Simulation summary

We ran HSE06 hybrid DFT on Fe2P2O7 (C2/m) and found that its largest spin moment on one atom is 3.723 μB.

When manganese zinc telluride (MnZn3Te4) (P-42m) (-1.6% biaxial strain in the (110) plane) is calculated with vdW-DF2, the largest spin moment on one atom is 4.093 μB.

We ran DFT-LDA on MnGe4SSe4 (R3m) (remark: not the ground state) and found that its largest spin moment on one atom is 4.099 μB.

We ran HSE06 hybrid DFT on Ti2CoGa (F-43m) (remark: doubtful) and found that its largest spin moment on one atom is 1.509 μB.

We ran r²SCAN+D3(BJ)-ATM on barium ruthenium indium oxide (Ba2RuInO6) (Fm-3m) (+1.5% biaxial strain in the (111) plane, other dimensions held) (remark: not the ground state) and found that its largest spin moment on one atom is 1.772 μB, its energy relative to the unstrained cell is 6.955 meV/atom and its mean in-plane stress, positive in tension is 5.199 GPa.

We ran PBEsol+SOC on MnGa2S2Se2 (P1) and found that its largest spin moment on one atom is 4.245 μB and its largest orbital moment on one atom, in size is 0.010 μB.

We ran SCAN0 on Ge2NiF6 (P-3) and found that its largest spin moment on one atom is 1.840 μB.

When Gd2CN2O2 (P-3m1) is calculated with DD-RSH-CAM, the largest spin moment on one atom is 6.981 μB.